DFT results

At the r²SCAN0 level, Sn2S3Se (Pm) shows a theoretical min. direct gap of 2.828 eV.

According to PBEsol, YLuZrP3 (Cmcm) (remark: doubtful: it relaxed to a cell whose proportions differ from the given one's by over 8%) has a theoretical E_g of 0.0 eV.

At the PBEsol level, ordered RuGe0.25Si0.75 (R3) (at 8 GPa) shows a minimum optical phonon frequency ω_min at the Γ point (imaginary modes negative) of 155.9 cm^-1, a directionally averaged lattice thermal conductivity κ_L at 300 K of 13.02 W m-1 K-1, a lattice contribution to the thermal conductivity normal to the c axis at 300 K of 12.64 W m-1 K-1, a c-axis κ_lat at 300 K of 13.78 W m-1 K-1 and a mean κ_lat of the monoisotopic crystal at T = 300 K of 13.44 W m-1 K-1.

At the PBEsol level, Cu2Ga2Se3Te (C2) (+2.4% shear strain between [100] and [010]) shows a strain energy of 1.639 meV/atom and a shear stress τ of 0.963 GPa.

At the WC+SOC level, B2PSb (R3m) shows a theoretical min. direct gap of 1.396 eV.

At the PBEsol level, CsBaSrO6I (R3) shows a lattice constant a of 6.105 Å, a c lattice constant of 17.18 Å, a calculated density of 5.216 g/cm3 and an average nearest-neighbour interatomic distance of 2.128 Å.

At the PET-OMat-S (machine-learned potential) level, CdHg2ZnTe4 (R3m) shows a formation energy of -0.3 eV atom⁻¹.

At the PBEsol level, FeNi5Ga2 (I4/mmm) shows a ν_H of 0.328, an aggregate compressional wave velocity V_P of 5.780 km/s, a transverse acoustic velocity v_T in polycrystalline form of 2.922 km/s and a Θ_D (elastic) of 436.5 K.